## MgZnSe2 [P63mc], (10-10) surface, 10.8 Å film
DFT-LDA results
IP: 6.09 eV

## galena (PbS) [Fm-3m], (001) surface, 17.7 Å film
r²SCAN+rVV10 results
CBM depth below vacuum: 3.27 eV
expt.: PbS (Fm-3m): electron affinity = 4.6 eV (300 K)

## SnSiO4 [P21]
DFT (PBEsol) results
effective mass of electrons: 0.53 m₀

## (11-20) theta-TaN surface [P-6m2], film thickness 4.4 Å
DFT (PBE) results
N(E) within ~0.2 eV of E_F: 1.101 states/eV per atom

## BiSbSeTe2, 2D sheet
DFT (PBE) results
remark: doubtful
CBM depth below vacuum: 3.28 eV

## monoclinic Bi2Sb4Te9 [C2/m]
PET-OMat-S+D3(BJ) (machine-learned potential) results
lowest zone-center optical phonon frequency (negative if imaginary): 31.15 1/cm

## (100) monoclinic ordered Ta0.8Nb0.2C surface [C2/m], film thickness 4.6 Å
DFT (PBE) results
average nearest-neighbour interatomic distance: 2.057 angstrom
vertical distance between the film's topmost and bottommost nuclei: 3.432 angstrom
separation of the closest pair of atoms: 2.012 angstrom

## (010) monoclinic ordered Na0.5Li0.5AlO2 surface [C2/m], film thickness 4.3 Å
DFT (PBEsol) results
surface energy σ: 1.97 J m-2